Computed values

compound & case & theory & remark & E$_c$ (intrinsic, max. path slope, forward) [MV/cm] & intrinsic coercive field from the maximum slope of the switching path, backward [MV/cm] \\
\hline
wurtzite AlN co-doped with Sr (8.33% of cation sites) and Hf (8.33% of cation sites) & 0 GPa, one Al$_{40}$Sr$_4$Hf$_4$N$_{48}$ quasirandom supercell, spatially uniform +P to −P switching through P6_3/mmc & r2SCAN+rVV10 & this method missed its lab check; real films switch at far lower fields & 34.8 & 28.4 \\
polar orthorhombic Pca21 phase of HfO$_2$ codoped with nitrogen on 1.56% and fluorine on 1.56% of the anion sites & Hf$_{32}$O$_{62}$NF cell at zero stress, coherent polarization reversal along the Pbcm pathway, O ions moving across the cation planes & GGA-PBEsol & the same calculation in r2SCAN+rVV10 missed its lab check; real films switch at far lower fields & 21.0 & 20.8 \\
wurtzite Al$_{0.67}$Sc$_{0.33}$N co-doped with Ca (8.33% of cation sites) and Ti (8.33% of cation sites) & 0 GPa, one Al$_{24}$Sc$_{16}$Ti$_4$Ca$_4$N$_{48}$ quasirandom supercell, spatially uniform +P to −P switching through P6_3/mmc & r²SCAN & the same calculation in r2SCAN+rVV10 missed its lab check; real films switch at far lower fields & 9.5 & 7.8 \\
Ce-doped polar orthorhombic ZrO$_2$ (Pca2₁) with Ce on 6.25% of cation sites & ε = +1% (biaxial), (111) film, Zr$_{30}$Ce$_2$O$_{64}$ SQS supercell, uniform P reversal along the tetragonal-mediated path & DFT-LDA & the same calculation in r2SCAN+rVV10 missed its lab check; real films switch at far lower fields & 7.6 & 7.4 \\
polar orthorhombic (Pca21) ZrO2 with Y on 6.25% of the cation sites and Cl on 3.12% of the anion sites & stress-free, one quasi-random Zr30Y2O62Cl2 cell, uniform polarization reversal through the tetragonal structure & DFT-LDA & the same calculation in r2SCAN+rVV10 missed its lab check; real films switch at far lower fields & 12.3 & 9.7 \\
lutetium-doped Hf$_{0.5}$Zr$_{0.5}$O$_2$ in the polar Pca2_1 phase, Lu on 6.25% of cation sites with compensating V_O on 1.56% of O sites & 0% biaxially strained (111) film, disorder represented by a single Hf$_{15}$Zr$_{15}$Lu$_2$O$_{63}$ SQS, concerted polarization flip, polar and spacer layers exchanging roles & DFT-LDA & the same calculation in r2SCAN+rVV10 missed its lab check; real films switch at far lower fields & 9.9 & 9.3 \\
lanthanum-doped Hf$_{0.25}$Zr$_{0.75}$O$_2$ in the polar Pca2_1 phase, La on 6.25% of cation sites with compensating V_O on 1.56% of O sites & zero external stress, single Zr$_{23}$Hf$_7$La$_2$O$_{63}$ SQS cell, concerted ferroelectric switching by O migration across the cation layers via Pbcm & DFT-LDA & the same calculation in r2SCAN+rVV10 missed its lab check; real films switch at far lower fields & 16.8 & 15.7 \\
wurtzite AlN co-doped with Ga (4.17% of cation sites) and Gd (4.17% of cation sites) & 0 GPa, one Al$_{44}$Ga$_2$Gd$_2$N$_{48}$ quasirandom supercell, spatially uniform +P to −P switching through P6_3/mmc & r²SCAN & the same calculation in r2SCAN+rVV10 missed its lab check; real films switch at far lower fields & 32.8 & 33.0 \\
polar orthorhombic (Pca21) ZrO2 with V on 6.25% of the cation sites and N on 3.12% of the anion sites & stress-free, one quasi-random Zr30V2O62N2 cell, uniform polarization reversal through the tetragonal structure & r2SCAN+rVV10 & this method missed its lab check; real films switch at far lower fields & 12.0 & 12.3 \\
Sn-doped polar orthorhombic HfO$_2$ (Pca2₁) with Sn on 6.25% of cation sites & (111) film, +2% biaxial strain, Hf$_{30}$Sn$_2$O$_{64}$ SQS cell, homogeneous polarization switching via Pbcm with O crossing the cation planes & GGA-PBEsol & the same calculation in r2SCAN+rVV10 missed its lab check; real films switch at far lower fields & 17.5 & 18.1 \\
strontium-doped Hf$_{0.5}$Zr$_{0.5}$O$_2$ in the polar Pca2_1 phase, Sr on 3.12% of cation sites with compensating V_O on 1.56% of O sites & (001) film, +3% biaxial strain, Zr$_{16}$Hf$_{15}$SrO$_{63}$ SQS cell, homogeneous polarization switching via Pbcm with O crossing the cation planes & DFT-LDA & the same calculation in r2SCAN+rVV10 missed its lab check; real films switch at far lower fields & 15.3 & 15.3 \\
wurtzite ZnO co-doped with Na (25% of cation sites) and In (25% of cation sites) & 0 GPa, one Zn$_{24}$Na$_{12}$In$_{12}$O$_{48}$ quasirandom supercell, spatially uniform +P to −P switching through P6_3/mmc & r2SCAN+rVV10 & this method missed its lab check; real films switch at far lower fields & 3.0 & 4.9 \\